DFT results

| compound | space group | method | result |
|---|---|---|---|
| AgPd₄La₂P₃ | P-4m2 | r2SCAN | mean net atomic charge of La from Bader analysis 1.66 e; mean net atomic charge of Pd from Bader analysis -0.38 e; mean net atomic charge of Ag from Bader analysis -0.06 e; mean net atomic charge of P from Bader analysis -0.59 e |
| LiUGeO5 | C2/c | r2SCAN+U | mean net atomic charge of Li from Bader analysis 0.92 e; mean net atomic charge of U from Bader analysis 2.91 e; mean net atomic charge of Ge from Bader analysis 2.48 e; mean net atomic charge of O from Bader analysis -1.26 e |
| Rb2Tc3Se6 | C2/c | r2SCAN+rVV10 | mean net atomic charge of Rb from Bader analysis 0.80 e; mean net atomic charge of Tc from Bader analysis 0.70 e; mean net atomic charge of Se from Bader analysis -0.62 e |
| TiSc₂NiO₆ | R3 | r2SCAN+U | mean net atomic charge of Ni from Bader analysis 1.34 e; mean net atomic charge of Sc from Bader analysis 2.11 e; mean net atomic charge of Ti from Bader analysis 2.36 e; mean net atomic charge of O from Bader analysis -1.32 e |
| NiAuSn | F-43m | r2SCAN | mean net atomic charge of Ni from Bader analysis -0.10 e; mean net atomic charge of Au from Bader analysis -0.58 e; mean net atomic charge of Sn from Bader analysis 0.68 e |
| Tc₃AlO₁₂ | R3c | r2SCAN | mean net atomic charge of Al from Bader analysis 2.62 e; mean net atomic charge of Tc from Bader analysis 2.64 e; mean net atomic charge of O from Bader analysis -0.88 e |
| InK₃O₃ | P-1 | r2SCAN | mean net atomic charge of K from Bader analysis 0.82 e; mean net atomic charge of In from Bader analysis 1.65 e; mean net atomic charge of O from Bader analysis -1.37 e |
| Pd₇MnGe₂ | I4/mmm | r2SCAN | mean net atomic charge of Mn from Bader analysis 0.97 e; mean net atomic charge of Pd from Bader analysis -0.29 e; mean net atomic charge of Ge from Bader analysis 0.53 e |